Computed values

Mn (elemental manganese) (space group P6/mmm) was studied in HSE06, where its near-Fermi-level density of states (DOS, window half-width ≈ 0.4 eV) equals 0.867 states/eV per atom.

Within TM, Bi substituting for Fe in Ba2FeWO6 (space group Fm-3m) (1 in 4) is found to have a near-Fermi-level density of states (DOS, window half-width ≈ 0.4 eV) of 0.166 states/eV per atom, a near-E_F spin polarization of -98.71 %, a total magnetization of the cell of 11 μB and a max. atomic spin moment m_s of 3.538 μB.

Within HSE06, Eu substituting for Ca (next to 5 Ca, 8 Mg and 1 Sc) in Ca3Mg4Sc (space group P4/mmm) (1 in 12) is found to have a near-Fermi-level density of states (DOS, window half-width ≈ 0.4 eV) of 0.669 states/eV per atom, a near-E_F spin polarization of 1.06 %, a total magnetization of the cell of 6.925 μB and a max. atomic spin moment m_s of 7.122 μB.

Neutral Mn on the Cu site (Mn_Cu) (next to 8 Al and 6 Cu) in MnCu3Al4 (space group P4/mmm) (periodic cell with 32 atoms) was studied in r2SCAN, where its near-Fermi-level density of states (DOS, window half-width ≈ 0.4 eV) equals 0.296 states/eV per atom, its near-E_F spin polarization equals -24.49 %, its total magnetization of the cell equals 13.5 μB and its max. atomic spin moment m_s equals 3.163 μB.

WMo2Al8 (space group C2/m) was studied in HSE12s, where its near-Fermi-level density of states (DOS, window half-width ≈ 0.4 eV) equals 0.105 states/eV per atom.

Hf6CN5 (space group C2/m) was studied in r2SCAN, where its near-Fermi-level density of states (DOS, window half-width ≈ 0.4 eV) equals 0.257 states/eV per atom.

Nb2NiSi2 (space group Immm) was studied in PBEsol, where its near-Fermi-level density of states (DOS, window half-width ≈ 0.4 eV) equals 0.350 states/eV per atom.

SrAuAs (space group P-6m2) was studied in r2SCAN, where its near-Fermi-level density of states (DOS, window half-width ≈ 0.4 eV) equals 0.116 states/eV per atom.

Within PBEsol, TiNi3Zn2 (space group P-3m1) is found to have a near-Fermi-level density of states (DOS, window half-width ≈ 0.4 eV) of 0.689 states/eV per atom.

Ca substituting for La in LaScZn2 (space group P4/mmm) (1 in 8) was studied in PBEsol, where its near-Fermi-level density of states (DOS, window half-width ≈ 0.4 eV) equals 0.894 states/eV per atom.

Within HSE06, CaTi4O8 (space group R-3m) is found to have a near-Fermi-level density of states (DOS, window half-width ≈ 0.4 eV) of 0.273 states/eV per atom.

Neutral W on the Ta site (W_Ta) in ordered Ta0.5Nb0.5W (space group Fm-3m) (periodic cell with 32 atoms) was studied in r2SCAN, where its near-Fermi-level density of states (DOS, window half-width ≈ 0.4 eV) equals 0.706 states/eV per atom.

Hg substituting for Au (site 3 of 4) in Au9CuIn2 (space group P4/mmm) (1 in 18) was studied in r2SCAN, where its near-Fermi-level density of states (DOS, window half-width ≈ 0.4 eV) equals 0.306 states/eV per atom.

Within r2SCAN-L, InFeF3 (space group Pm-3m) is found to have a near-Fermi-level density of states (DOS, window half-width ≈ 0.4 eV) of 0.694 states/eV per atom, a near-E_F spin polarization of -100 % and a max. atomic spin moment m_s of 3.674 μB.

RhCoAl2 (space group P4/mmm) was studied in PBEsol, where its near-Fermi-level density of states (DOS, window half-width ≈ 0.4 eV) equals 0.394 states/eV per atom, its near-E_F spin polarization equals 4.68 % and its max. atomic spin moment m_s equals 0.182 μB.

Fe substituting for Al (Fe_Al) (next to 6 Al and 6 Co) in Co2Al5 (space group P63/mmc) (1 out of 20) was studied in HSE06, where its near-Fermi-level density of states (DOS, window half-width ≈ 0.4 eV) equals 0.203 states/eV per atom, its near-E_F spin polarization equals -5.27 %, its total magnetization of the cell equals 5.702 μB and its max. atomic spin moment m_s equals 3.207 μB.